orthorhombic Bi₂Ge₂Zr₅ [No. 64] | DFT-r2SCAN | magnetic moment 0.00 μB/atom
monoclinic AgBa₈Ga₂ [No. 12] | r²SCAN+rVV10 (remark: the magnetic order is undecided) | magnetic moment 0.03 μB/atom
UPt3 [P63/mmc] | DFT-r2SCAN | magnetic moment 0.48 μB/atom
rhombohedral In₂Se₆Zn₃ [No. 146] | DFT-HSE06 | magnetic moment 0.00 μB/atom
Y4Cu4W7O29(SeO3) [P1] | DFT-HSE06 (remark: the magnetic order is undecided) | magnetic moment 0.04 μB/atom
orthorhombic Co₂MgNi₂Y [No. 44] | r²SCAN+rVV10 | magnetic moment 0.56 μB/atom
Mg4Mn5Te3O18 [P-1] | r²SCAN+U (remark: the magnetic order is undecided) | magnetic moment 0.17 μB/atom
orthorhombic CaMg₂Rh [No. 62] | DFT-r2SCAN | magnetic moment 0.00 μB/atom
monoclinic N₂SiSr [No. 14] | DFT-r2SCAN | magnetic moment 0.00 μB/atom
tetragonal Mo₂TaTi₂ [No. 139] | DFT-r2SCAN (remark: the magnetic order is undecided) | magnetic moment 0.16 μB/atom
tetragonal HfMgN₂ [No. 141] | HSEsol | magnetic moment 0.00 μB/atom
YO [Fm-3m] | r²SCAN+rVV10 | magnetic moment 0.00 μB/atom
CrF3 [R-3c] | r²SCAN+rVV10 | magnetic moment 0.00 μB/atom
CeRhGa3 [Cmcm] | DFT-r2SCAN | magnetic moment 0.00 μB/atom
CrIr5 [Cmmm] | DFT-r2SCAN | magnetic moment 0.18 μB/atom
orthorhombic CdO₅Sn₂ [No. 63] | DFT-HSE06 | magnetic moment 0.00 μB/atom